Crystal & System & Theory & BE(Ir 4f7/2) relative to the Fermi edge with single-line experimental calibration [eV] & Ir 4f7/2 BE shift from the substrate signal [eV] & Initial-state Ir 4f7/2 chemical shift referenced to the substrate signal [eV] & Final-state component of the Ir 4f7/2 CLS (referenced to the substrate line) [eV] \\
\hline
Ir(111) surface with a 1/4 ML (2×2) oxygen overlayer in fcc hollow sites & surface Ir atom (bonded to H and 9 Ir; 1.2 Å below the adsorbate-free surface's top heavy atom) beside adsorbed atomic H, surface coverage 0.98 nm⁻² & r2SCAN ΔSCF on r2SCAN+rVV10 geometries & 60.40 & -0.41 & -0.61 & 0.20 \\